DFT results

r2SCAN+U run on hexagonal InFeO3 (space group P63/mmc, #194) finished: distance to the next valence band of its spin = 0.00 eV
r2SCAN+U run on monoclinic NiLiOF2 (space group P21/c, #14) finished: distance to the next valence band of its spin = 0.00 eV
DFT (r2SCAN) run on tetragonal Tc2Sr3O7 (space group I4/mmm, #139) finished: distance to the next valence band of its spin = 0.00 eV
DFT (r2SCAN) run on NaBa3Pu2O9 (space group Cm) finished: distance to the next valence band of its spin = 0.01 eV
r2SCAN+rVV10 run on triclinic C12H8Cl2FeO4S8 (space group P-1, #2) finished: distance to the next valence band of its spin = 0.67 eV
r2SCAN+U run on triclinic MoMgAc2O6 (space group P-1, #2) finished: distance to the next valence band of its spin = 0.00 eV
r2SCAN+U run on monoclinic Mo5GdO8 (space group P21/c, #14) finished: distance to the next valence band of its spin = 0.13 eV
r2SCAN+U run on triclinic CrTi3Sb2P6O24 (space group P1, #1) finished: distance to the next valence band of its spin = 0.09 eV, distance to the valence top of the other spin = 0.06 eV
DFT (r2SCAN) run on orthorhombic PuSr2RbO5 (space group Immm, #71) finished: distance to the next valence band of its spin = 0.12 eV
r2SCAN+rVV10 run on Na2CeNdSe4 (space group P2/m) finished: distance to the next valence band of its spin = 1.45 eV, distance to the valence top of the other spin = 1.49 eV
r2SCAN+rVV10 run on KLiPuBr5 (space group C2/c) finished: distance to the next valence band of its spin = 0.00 eV, distance to the valence top of the other spin = 1.74 eV
r2SCAN+U run on Na2NiHfO4 (space group P2/m) finished: distance to the next valence band of its spin = 0.43 eV